{"compound": "caesium tin chloride (CsSnCl3)", "space_group": "R3c", "method": "r²SCAN+rVV10", "net spin moment [μB per atom]": 0.00}
{"compound": "Y2Co3Al9", "space_group": "C2/c", "method": "r²SCAN", "net spin moment [μB per atom]": 0.00}
{"compound": "Ba3 Cl1 Ga1 S4", "space_group": "Pnma", "method": "r²SCAN", "net spin moment [μB per atom]": 0.00}
{"compound": "Pb3 Sn1", "space_group": "P63/mmc", "method": "r²SCAN+rVV10", "net spin moment [μB per atom]": 0.00}
{"compound": "Ge1 Mg1 Na1 Te3", "space_group": "P-31m", "method": "r²SCAN", "net spin moment [μB per atom]": 0.00}
{"compound": "Ba1 Pb2", "space_group": "R-3m", "method": "r²SCAN", "net spin moment [μB per atom]": 0.00}
{"compound": "Al1 V1", "space_group": "Fd-3m", "method": "r²SCAN", "net spin moment [μB per atom]": 0.00}
{"compound": "SnO", "space_group": "Pca21", "method": "r²SCAN+rVV10", "net spin moment [μB per atom]": 0.00}
{"compound": "ordered Mg0.5Zn0.5P2", "space_group": "P41", "method": "HSEsol", "net spin moment [μB per atom]": 0.00}
{"compound": "Cu1 Ga6 Y1", "space_group": "P4/mmm", "method": "r²SCAN", "net spin moment [μB per atom]": 0.00}
{"compound": "O1 Os1 Re3", "space_group": "P-3m1", "method": "r²SCAN", "net spin moment [μB per atom]": 0.00}
{"compound": "Bi2 Ge1 S4", "space_group": "R-3m", "method": "HSE06+D3", "net spin moment [μB per atom]": 0.00}
{"compound": "GaAlTe3", "space_group": "Cmc21", "method": "r²SCAN", "net spin moment [μB per atom]": 0.00}
{"compound": "Al1 Hg2 K1 Te4", "space_group": "P3121", "method": "r²SCAN", "net spin moment [μB per atom]": 0.00}
{"compound": "H1 N1 V2", "space_group": "P-3m1", "method": "GGA-PBEsol", "net spin moment [μB per atom]": 0.00}
{"compound": "Na1 Rb2 S2 Sb1 Se2", "space_group": "Fmm2", "method": "r²SCAN+rVV10", "net spin moment [μB per atom]": 0.00}